Calculated properties

* Σ9(114) Mo with O_i at both GB sites 1 and 3: r2SCAN (VASP, on a learned potential's structure, cutoff ev: 450, mesh ang: 32, semicore: True) segregation energy normalized by the number of defects -2.47 eV, boundary energy γ -1.62 J/m²
* C-decorated Σ3(111) GB in Mo (interstitial position 1): r2SCAN segregation energy normalized by the number of defects -2.16 eV, excess volume ΔV/A 0.450 Å, specific resistance 1.034 fΩ m²
* 2-fold Cu Σ19(331) GB supercell with S_Cu at the loose site: r2SCAN (VASP, on a learned potential's structure, cutoff ev: 450, mesh ang: 32) segregation energy normalized by the number of defects -0.74 eV, boundary energy γ 0.51 J/m²
* a Σ17(410) grain boundary in Cu with O for its roomy atom: r2SCAN (our DFT code, on a learned potential's structure, mesh ang: 31.5) segregation energy normalized by the number of defects -0.98 eV
* Σ5(310) grain boundary in Mo with a vacancy at the tight site: PET-MAD (a learned potential) segregation energy normalized by the number of defects -2.62 eV, boundary energy γ 1.67 J/m², excess volume ΔV/A 0.215 Å
* Ru (10-14) grain boundary (structure 2) with O at interstitial site 2: LDA (VASP, on a learned potential's structure, grain ang: 14, relaxed ang: 3) segregation energy normalized by the number of defects -2.39 eV